Calculated properties

| Formula | Symmetry | Theory | Result |
|---|---|---|---|
| MnIBr | P2_1/c | r²SCAN+U+rVV10 shifted to the HSE06 gap | refractive index at long wavelengths 2.06; electronic permittivity 4.25; refractive index at 589 nm 2.13; birefringence at long wavelengths 0.046; birefringence at 589 nm 0.054; Abbe number 22 |
| Rb3K2AgI6 | C2/m | r²SCAN+rVV10 | mean Bader basin volume (Rb) 30.4 Å³; mean Bader basin volume (K) 22.5 Å³; mean Bader basin volume (Ag) 23.2 Å³; mean Bader basin volume (I) 57.6 Å³ |
| CsCaInBr6 | P312 | r²SCAN+rVV10 | formation energy -1.7 eV/atom |
| hilgardite-type Ba2B5O9Cl | - | r²SCAN shifted to the HSE06 gap | onset of direct absorption at 1 per μm 7.56 eV; calculated onset above band gap 0.59 eV; onset of direct absorption at 10 per μm 8.27 eV; direct absorption at 589 nm 0.00 per μm; efficiency of an ideal solar cell 0.5 μm thick by direct absorption 0.0 % |
| Y2GaP | Cmcm | r2SCAN | bulk modulus 79 GPa |
| Sr2MgRuO6 | Fm-3m | r2SCAN | mean Bader charge (Sr) 1.64 e; mean Bader charge (Mg) 1.76 e; mean Bader charge (Ru) 2.26 e; mean Bader charge (O) -1.22 e |
| CmZn3As3 | R-3 | r2SCAN | hole mass (in the ab plane) 0.39 m_e; hole mass (along c) 0.60 m_e |
| MoOs3 | P63/mmc | r2SCAN | permittivity at 633 nm (ε1) 7.5; permittivity at 633 nm (ε2) 21 |